a-Si3N4 surface bearing 4.3 NH2 groups and 4.3 NH groups per nm², reaction Mo(CO)6 → Mo(CO)5* + CO at a full inhibitor layer of trichloro(propyl)silane (bound by Si(nPr)Cl3 + H* → SiC3H7Cl2* + HCl; 2.6 per nm²), cell footprint 1.16 nm², gas pressure set to 10 Pa
functional: transition-state theory on optB88-vdW//r²SCAN+rVV10
remark: not checked against measurements; its edge-sharing tetrahedra may be unusually reactive; one patch of a glass that a learned potential made; the slab has a lower form; with estimated vibrations
Arrhenius activation energy of the reaction from the adsorbed state at 250 °C: 2.42 eV
common logarithm of the forward reaction rate coefficient (per second, from the adsorbed state) at 250 °C: -11.1
common logarithm of the rate coefficient for the reverse process (per second) at 250 °C: 5.4
log10 of the reactive sticking coefficient at 250 °C: -20.8

amorphous Al2O3 with 7.2×10¹⁴ OH/cm², reaction [C6H13S]* + MoCl5 → Cl* + [C6H13S]MoCl4 at a full inhibitor layer of hexanethiol (bound by HexSH + OH* → C6H13S* + H2O; 4.5 per nm²), cell footprint 1.11 nm², gas pressure set to 10 Pa
functional: transition-state theory on HSE06-D3(BJ)//r²SCAN+rVV10
remark: not checked against measurements; from a constrained structure, not a true saddle; its electronic state is in doubt; one patch of a glass that a learned potential made; the slab has a lower form; the top may be a constrained point on the way into the layer; with estimated vibrations
Arrhenius activation energy of the reaction from the adsorbed state at 400 °C: 0.76 eV
common logarithm of the forward reaction rate coefficient (per second, from the adsorbed state) at 400 °C: 4.7
log10 of the reactive sticking coefficient at 400 °C: -8.7

clean Pt(111), reaction MoO2Cl2 → MoO2Cl* + Cl* at a full inhibitor layer of ethanol (bound by EtOH → C2H5O* + ½ H2; 4.2 per nm²), less one molecule per cell,, cell footprint 1.67 nm², gas pressure set to 10 Pa
functional: transition-state theory on optB88-vdW//r²SCAN+rVV10
remark: not checked against measurements; a lower path may exist; from a constrained structure, not a true saddle; the top may be a constrained point on the way into the layer; with estimated vibrations
Arrhenius activation energy of the reaction from the adsorbed state at 400 °C: 1.01 eV
common logarithm of the forward reaction rate coefficient (per second, from the adsorbed state) at 400 °C: 6.0
common logarithm of the rate coefficient for the reverse process (per second) at 400 °C: 6.2
log10 of the gross forward rate per site in s⁻¹ at 400 °C, not corrected for the reverse reaction: -0.5

amorphous SiO2 with 4.1×10¹⁴ OH/cm², reaction O-H* + InMe3 → O-InMe2* + CH4 (InMe3 = trimethylindium), cell footprint 1.45 nm², gas pressure set to 10 Pa
functional: transition-state theory on ωB97M-V//r²SCAN+rVV10
remark: r2SCAN+rVV10 missed its lab check on sticking probabilities; one patch of a glass that a learned potential made; the slab has a lower form
Arrhenius activation energy of the reaction from the adsorbed state at 250 °C: 0.32 eV
common logarithm of the forward reaction rate coefficient (per second, from the adsorbed state) at 250 °C: 9.6
common logarithm of the rate coefficient for the reverse process (per second) at 250 °C: -3.8
log10 of the reactive sticking coefficient at 250 °C: -1.3

bare Ru(0001), reaction [S]* + HfCp(NMe2)3 → NMe2* + [S]Hf(C5H5)(NMe2)2* (HfCp(NMe2)3 = (cyclopentadienyl)tris(dimethylamido)hafnium) at a full inhibitor layer of benzenethiol (bound by PhSH → C6H5* + S* + ½ H2; 1.9 per nm²), 1.57 nm² cell, gas at 10 Pa
functional: transition-state theory on rev-vdW-DF2//r²SCAN+rVV10
remark: not checked against measurements; from a constrained structure, not a true saddle; with estimated vibrations
Arrhenius activation energy of the reaction from the adsorbed state at 250 °C: 1.81 eV
common logarithm of the forward reaction rate coefficient (per second, from the adsorbed state) at 250 °C: -9.1
common logarithm of the rate coefficient for the reverse process (per second) at 250 °C: 3.1
log10 of the gross forward rate per site in s⁻¹ at 250 °C, not corrected for the reverse reaction: -17.4

Si(100)-(2×1), with one H on each dimer atom, reaction Si-H* + RuCpEt(CO)2 → Si-RuEt(CO)2* + CpH (RuCpEt(CO)2 = dicarbonyl(cyclopentadienyl)(ethyl)ruthenium), 1.18 nm² cell, gas at 10 Pa
functional: transition-state theory on ωB97M-V//r²SCAN+rVV10
remark: r2SCAN+rVV10 missed its lab check on sticking probabilities
Arrhenius activation energy of the reaction from the adsorbed state at 250 °C: 2.13 eV
common logarithm of the forward reaction rate coefficient (per second, from the adsorbed state) at 250 °C: -7.3
common logarithm of the rate coefficient for the reverse process (per second) at 250 °C: 4.7
log10 of the reactive sticking coefficient at 250 °C: -19.8

clean Mo(110), reaction Hf(NMe2)4 → C8H23HfN4* + H* (by C-H scission; Hf(NMe2)4 = tetrakis(dimethylamido)hafnium) at a full inhibitor layer of pyridine (bound by pyridine → C5H4N* + ½ H2; 4.6 per nm²), cell footprint 1.54 nm², gas pressure set to 10 Pa
functional: transition-state theory on optB88-vdW//r²SCAN+rVV10
remark: not checked against measurements; with estimated vibrations
Arrhenius activation energy of the reaction from the adsorbed state at 250 °C: 2.04 eV
common logarithm of the forward reaction rate coefficient (per second, from the adsorbed state) at 250 °C: -10.6
log10 of the reactive sticking coefficient at 250 °C: -22.3

clean Cu(100), reaction HfCl4 → HfCl3* + Cl* at a full inhibitor layer of aniline (bound by aniline → C6H6N* + ½ H2; 3.9 per nm²), cell footprint 1.01 nm², gas pressure set to 10 Pa
functional: transition-state theory on r²SCAN+rVV10
remark: not checked against measurements; the inhibitors move aside, over an unknown barrier; the top may be a constrained point on the way into the layer; with estimated vibrations
Arrhenius activation energy of the reaction from the adsorbed state at 250 °C: 0.58 eV
log10(ν / s⁻¹) of the reaction out of the adsorbed state at 250 °C: 12.9
common logarithm of the forward reaction rate coefficient (per second, from the adsorbed state) at 250 °C: 7.3
common logarithm of the rate coefficient for the reverse process (per second) at 250 °C: 7.5
log10 of the gross forward rate per site in s⁻¹ at 250 °C, not corrected for the reverse reaction: 0.0

amorphous HfO2 with 6.7 OH per nm², reaction O-H* + Hf(NMe2)4 → O-Hf(NMe2)3* + HNMe2 (Hf(NMe2)4 = tetrakis(dimethylamido)hafnium) at a full inhibitor layer of methanesulfonic acid (bound by MeSO3H + OH* → CH3SO3* + H2O; 4.2 per nm²), less one molecule per cell,, 1.19 nm² cell, gas at 10 Pa
functional: transition-state theory on rev-vdW-DF2//r²SCAN+rVV10
remark: not checked against measurements; an unconfirmed saddle; one patch of a glass that a learned potential made; the reference layer relaxed to a lower form; with estimated vibrations
Arrhenius activation energy of the reaction from the adsorbed state at 250 °C: 0.52 eV
common logarithm of the forward reaction rate coefficient (per second, from the adsorbed state) at 250 °C: 2.9
log10 of the reactive sticking coefficient at 250 °C: -10.6

clean W(110), reaction Hf(NMe2)4 → Hf(NMe2)3* + NMe2* (Hf(NMe2)4 = tetrakis(dimethylamido)hafnium) at a full inhibitor layer of trichloro(propyl)silane (bound by Si(nPr)Cl3 → SiC3H7* + 3 Cl*; 1.3 per nm²), cell footprint 1.48 nm², gas pressure set to 10 Pa
functional: transition-state theory on rev-vdW-DF2//r²SCAN+rVV10
remark: not checked against measurements; from a constrained structure, not a true saddle; the inhibitors move aside, over an unknown barrier; with estimated vibrations
Arrhenius activation energy of the reaction from the adsorbed state at 250 °C: 0.38 eV
common logarithm of the forward reaction rate coefficient (per second, from the adsorbed state) at 250 °C: 9.2
common logarithm of the rate coefficient for the reverse process (per second) at 250 °C: 4.0
log10 of the gross forward rate per site in s⁻¹ at 250 °C, not corrected for the reverse reaction: 1.5

bare TiN(100), reaction [C6H3N3]H* + RuO4 → [C6H3N3]ORuO2(OH)* at a full inhibitor layer of benzotriazole (bound by benzotriazole → C6H4N3* + ½ H2; 5.0 per nm²), 1.78 nm² cell, gas at 10 Pa
functional: transition-state theory on r²SCAN+rVV10
remark: not checked against measurements; from a constrained structure, not a true saddle; the adsorbed precursor is ionized, so this holds only at about one per cell; the true top may be higher; with estimated vibrations
Arrhenius activation energy of the reaction from the adsorbed state at 250 °C: 0.66 eV
log10(ν / s⁻¹) of the reaction out of the adsorbed state at 250 °C: 10.8
common logarithm of the forward reaction rate coefficient (per second, from the adsorbed state) at 250 °C: 4.4